Computed values

HfTaFe₄Sn₂ in P4/mmm, double counting: fixed, bands: r2scan, kelvin: 600 by r²SCAN+DMFT at 600 K with a fixed double counting => DMFT magnetic-ion character of the band-edge states (lesser of the two edge values, 0 if there is no gap or a broad band defines it) 0.00 %
LaCr₂Fe₂Al₈ in Fmmm, double counting: fixed, bands: pbesol, kelvin: 600 by PBEsol+DMFT at 600 K with a fixed double counting => DMFT magnetic-ion character of the band-edge states (lesser of the two edge values, 0 if there is no gap or a broad band defines it) 0.00 %
LaNi₂P₄ in I4/mmm by PBEsol+DMFT at 600 K with a fixed double counting => DMFT magnetic-ion character of the band-edge states (lesser of the two edge values, 0 if there is no gap or a broad band defines it) 0.00 %
Mn₃Si (trimanganese silicide) in Pm3̄m, double counting: fixed, kelvin: 600 by r²SCAN+DMFT at 600 K with a fixed double counting => DMFT magnetic-ion character of the band-edge states (lesser of the two edge values, 0 if there is no gap or a broad band defines it) 0.00 %
V₂SiO₄ in Fd3̄m, double counting: following, bands: pbesol, kelvin: 600 by PBEsol+DMFT at 600 K => DMFT magnetic-ion character of the band-edge states (lesser of the two edge values, 0 if there is no gap or a broad band defines it) 92 %
Fe₅B₃ in I4/mcm by r²SCAN+DMFT at 600 K with a fixed double counting => DMFT magnetic-ion character of the band-edge states (lesser of the two edge values, 0 if there is no gap or a broad band defines it) 0.00 %